First-principles data

| Compound | Space group | System | Method | Remark | Result |
|---|---|---|---|---|---|
| Ga₂O₃ (amorphous) | - | O atom (bonded to 3 Ga; 3.18 Å from the defect) at interstitial H (charge +1; as a hydroxyl; nearest metals Ga at 2.4 Å, Ga at 2.6 Å, Ga at 2.6 Å, Ga at 3.1 Å and Ga at 3.4 Å) | r²SCAN | such values missed their lab check; a learned potential made the glass; includes a lasting rearrangement of the glass | nuclear quadrupole coupling constant C_Q of ¹⁷O 5.18 MHz; η (EFG) 0.45 |
| a-Al₂O₃ with a surface OH coverage of 7.2 per nm² | - | HfCl4 adsorbed on a full inhibitor layer of ethanol (bound by EtOH + OH* → C2H5O* + H2O; 5.4 per nm²), surface cell area 1.11 nm² | transition-state theory on rev-vdW-DF2//r2SCAN+rVV10 | not checked against measurements; one patch of a glass that a learned potential made; the slab has a lower form; with estimated vibrations | Arrhenius E_a for molecular desorption at 250 °C 0.59 eV; log10 of the rate coefficient for molecular desorption in s⁻¹ at 150 °C 9.9; log10 of the rate coefficient for molecular desorption in s⁻¹ at 250 °C 11.3; log10 of the rate coefficient for molecular desorption in s⁻¹ at 350 °C 12.2 |
| SiH₄ on beta-Si₃N₄ (0001) having 6.0 NH₂/nm² plus 6.0 NH/nm² | - | coverage 0.67 × 10¹⁴ cm⁻², molecular state | CCSD(T)-corrected RPA+rSE//r2SCAN+rVV10 | not checked against measurements | ΔE_ads (negative means binding) -0.20 eV |
| a-InGaZnO (In:Ga:Zn = 4:2:3) with one O atom replaced by N | - | original O coordination: 1 Ga at 1.88 Å, 2 Zn at 2.05 and 2.06 Å, 1 In at 2.41 Å, electron chemical potential at the CBM, referred to half a molecule each of N₂ and O₂ | DD-PBE0 | a learned potential made the glass; not checked against measurements, and a related check on crystals missed; a single hole may be bound too weakly; one site in one model | ΔE_f (charge 0) 4.75 eV |
| unsupported w-ZnO(0001) film (P6_3mc, 3 cation layers) | - | 2×2 slab, positive and negative faces covered with OH⁻ and H⁺, respectively, at 2 per 36 Å² each | LDA on r2SCAN+rVV10 geometries | not checked against measurements; rough, as the bare film leaves this phase | reaction energy ΔE per +/− charge pair deposited on the surfaces of the adsorbate-free slab, with H₂O as reactant (negative if downhill) -1.050 eV |
| (001)-(2×1) surface of Ge, clean away from the reaction site | - | reaction GeH2* → Ge* + H2(g) (elimination from an adsorbed fragment; the group's H leaves with one of its own H atoms) bridging the two atoms of one dimer (Ge and Ge), 2.56 nm² supercell | rev-vdW-DF2//r2SCAN+rVV10 | not checked against measurements; the surface rearranged as it relaxed | reaction energy including product desorption 0.23 eV; energy of reaction to the adsorbed products (desorption not included) 0.18 eV; product desorption energy 0.05 eV |
| InGaZnO₄ (amorphous, quench rate = 270 K/ps) | - | O atom (bonded to 2 In and 2 Zn; 3.24 Å from the defect) at interstitial H (charge -1; as H on metal; nearest metals Ga at 1.5 Å, Zn at 2.5 Å, In at 2.6 Å, Zn at 2.9 Å and In at 3.3 Å) | r²SCAN | such values missed their lab check; a learned potential made the glass; usually not the lowest form at this charge; the sign means little, as η is near 1 | nuclear quadrupole coupling constant C_Q of ¹⁷O -2.15 MHz; η (EFG) 0.99 |
| SiH2Cl2 adsorbed on a free monolayer of MoS2, with one top S in 16 missing | - | coverage 0.72 per nm², intact | r2SCAN+rVV10 | not checked against measurements | ΔE_ads (negative means binding) -0.37 eV |
| the gas-phase ion-pair formation e⁻ + GeHMe2 → GeMe2⁺ + H⁻ + e⁻ | - | - | PBE0-D3(BJ)//ωB97X-D3(BJ) | not checked against measurements | thermodynamic threshold energy at 0 K 9.45 eV |
| ZnS | F-43m | coherent (111) twin boundary, ortho-twin | PBEsol on r2SCAN geometries | not checked against measurements | fault energy per unit area 6.0 mJ/m² |
| bare W(110) | - | SiH3(NSi2H6) adsorbed, 1.13 nm² cell | rev-vdW-DF2//r2SCAN+rVV10 | this method missed its lab check on desorption | molecular adsorption energy (negative if bound) -5.99 eV |
| Al₇BN₈ | Cm | Cl(N), ordered alloy, 2a site coordinated by 1 B and 3 Al at an average distance of 1.83 Å, chemical potentials set to those of the pure elements | rev-vdW-DF2 with HSE06 band edges | a lower state may be missing; not checked against measurements | defect formation energy with E_F halfway between the VBM and CBM 2.78 eV; energetically most favorable charge state, Fermi level halfway between VBM and CBM 2 e |
| gaseous GaH2Br | - | name: bromodihydridogallium | ωB97M-V//ωB97X-D3(BJ) | - | IE_v 10.40 eV |
| a-InGaZnO (In:Ga:Zn = 2:3:1) | - | O atom (bonded to 2 In, 1 Ga and 1 Zn; 3.00 Å from the defect) at an O vacancy holding two H (charge 0; as two H on metals; the missing O was bonded to 1 In and 2 Ga; nearest metals Ga at 1.8 Å, In at 2.1 Å, Ga at 2.5 Å, Zn at 3.3 Å and Ga at 3.4 Å) | HSE06 on r2SCAN geometries | such values missed their lab check; a learned potential made the glass | nuclear quadrupole coupling constant C_Q of ¹⁷O -3.16 MHz |
| polar orthorhombic (Pca21) Hf0.5Zr0.5O2 with Y on 6.25% of the cation sites and compensating vacancies on 1.56% of the O sites | - | (001) film at -1% biaxial strain, one quasi-random Hf15Zr15Y2O63 cell, uniform polarization reversal through the tetragonal structure | HSE06 on r2SCAN+rVV10 geometries | not checked against measurements | ferroelectric switching barrier 42.9 meV per formula unit |
| diamond cubic Si | Fd-3m | Ge on Si's site next to interstitial O, charge 0, atom: Si with 1 O at 1.61 Å, 2 Si at 2.32 Å and 1 Ge at 2.37 Å, 1.6 Å from the defect | PBEsol ΔSCF on r2SCAN geometries | such values missed their lab check; one k-point can split like atoms by about 0.3 eV; the frozen core may make Si's shifts 10 to 20% too large | binding-energy shift of the Si 2p photoemission peak from its position in the defect-free material 0.52 eV |
| AlN(10-10) with each topmost Al capped by one NH₂ and each topmost N by one H | - | etch step *Al + *NH2 + HF(g) + HF(g) → *Al-F + HF(g) + NH3(g) (HF turning NH2 into NH3, with a second HF as the proton's relay), cell area 0.93 nm² | r2SCAN+rVV10 | not checked against measurements; a higher saddle may lie on the way; the saddle covers only a later part of the step | activation energy relative to the start of the reaction path 0.50 eV; barrier height relative to the separated reactants -1.51 eV; overall activation energy (maximum energy rise from any state to any later state, desorption included) 0.57 eV |
| substitutional As at the Al site 4.4 Å below the Al/Ir-terminated IrAl(110) surface | - | - | rev-vdW-DF2 | - | height of As relative to the top atomic plane of the clean surface -4.34 angstrom; As offset from the lattice site 0.05 angstrom; shortest As–Ir distance 2.51 angstrom; shortest As–Al distance 3.05 angstrom; Bader charge on As 0.37 e; maximum displacement of the host atoms 0.09 angstrom |
| rutile GeO₂ | P4₂/mnm | Hᵢ–N(O) center, lowest formation energy configuration for each q | HSE06 | the supercell may bias an open shell's anisotropy; not checked against measurements | lowest of the three principal elastic dipole components, charge +1, Fermi level pinned to the VBM (positive = lattice dilation) 1.0 eV; P_2 (principal elastic dipole components ordered P_1 ≤ P_2 ≤ P_3, positive = expansive), q = +1, E_F = E_VBM 8.8 eV; maximum eigenvalue of the elastic dipole tensor P_ij for q = +1 and E_F = E_VBM (positive = expansive) 14.3 eV |
| amorphous ternary oxide containing indium and zinc in a mole ratio of 1 to 1 | - | O atom (bonded to 4 In; 3.77 Å from the defect) at interstitial H (charge -1; as H on metal; nearest metals Zn at 1.7 Å, Zn at 1.8 Å, In at 2.8 Å, Zn at 2.9 Å and Zn at 3.1 Å) | HSE06 on r2SCAN geometries | such values missed their lab check; a learned potential made the glass; usually not the lowest form at this charge | nuclear quadrupole coupling constant C_Q of ¹⁷O 1.47 MHz |
| fluorine interstitial (F_i) in a-In-Ga-Zn-O with In:Ga:Zn = 5:1:6 | - | site occupied as fluoride at defect charge -1, F bound 1.99 Å from Zn and 2.06 Å from In, electron chemical potential at the CBM, ½F₂ reference state | HSE06 (relaxed in HSE06) | a learned potential made the glass; not checked against measurements; one site in one model | ΔE_f (charge -1) -2.91 eV |
| V_Ru on RuSi(111) (CsCl prototype, Si termination) | - | unreconstructed surface, lowest-energy termination | PBEsol | not checked against measurements; this ideal face wouldn't be stable in equilibrium | E_f^eff at 300 °C (relative to stoichiometric bulk) 0.75 eV |
| (100)-oriented Si₀.₅Ge₀.₅ in the 2×1 dimer reconstruction with one chemisorbed H at every dimer atom | - | Cl atom (in ClH2Si; bonded to Si) of the adsorbed product of the step Si-H* + SiH2Cl2 → Si-SiH2Cl* + HCl, at a coverage of 0.82/nm² | r2SCAN on r2SCAN+rVV10 geometries | one random arrangement of the alloy; the product may have lower forms | Q_Bader of Cl (ground state) -0.77 e; Cl Bader charge (core-hole state, incl. hole charge) 0.00 e; Bader electron gain ΔN of the adsorbate in response to core ionization (overestimates the transferred charge) 0.48 |
| amorphous SiO2 | - | one CO molecule, at one cell's bottleneck, in a ring of 9 Si and 9 O atoms, centred 2.56 Å from the nearest atom of the undisturbed glass, closest contact C to O 2.74 Å | PBE0-D3(BJ) on r2SCAN+rVV10 geometries | not checked against measurements; a learned potential made the glass | activation energy for permeation, from the gas phase to the top of the easiest path through the glass 0.00 eV; diffusion activation energy E_D (maximum along the most favourable pathway through the glass, measured from the most stable site) 0.31 eV |